First-principles data

At the GFN1-xTB (tight binding) level, zinc blende boron arsenide shows a mean electron effective mass of 0.35 electron masses.
According to WC, LiBaAs (P-6m2) has a mean electron effective mass of 0.11 electron masses.
According to LAK, rock salt magnesium oxide (-3.6% biaxial strain in the (111) plane) has a mean electron effective mass of 0.39 electron masses.
According to TASK, NaInSe2 (R-3m) (on the lattice of NaInS2) has a mean electron effective mass of 0.37 electron masses.